coincidence interface of Ir(111) with N-terminated wurtzite AlN(000-1), 4:3 coincidence cell, rotation angle 30°, AlN strained by 1% and 1% by r2SCAN+rVV10 (remark: not checked against measurements; an idealized interface) => work of cleaving inside the Ir, leaving its interfacial layer attached 5.78 J/m²
coincidence interface of Ir(111) with TiN(001), 16:11 coincidence cell, rotation angle 4.3°, TiN strained by 3.6% and 0.3% by RPBE (remark: not checked against measurements; an idealized interface; the partner is strained, as a thick film wouldn't be; a lower structure may exist) => work of cleaving inside the Ir, leaving its interfacial layer attached 3.29 J/m²